{"formula": "rhombohedral Mg3Al2Se6", "sg": "R-3m", "case": "temperature: 300, grain: 1", "xc": "HSE06+D3", "mean lattice thermal conductivity with one isotope of each element at 300 K by the Boltzmann equation in HSE06 [W/(m K)]": 6.26, "share of the heat-carrying phonons' scattering that is by four-phonon collisions at 300 K by the Boltzmann equation in HSE06 [%]": 9.4, "free path beyond which half of the heat is carried at 300 K by the Boltzmann equation in HSE06 [nm]": 29.5}
{"formula": "SrAl4O7", "sg": "C2/c", "xc": "r2SCAN", "static dielectric constant": 7.2}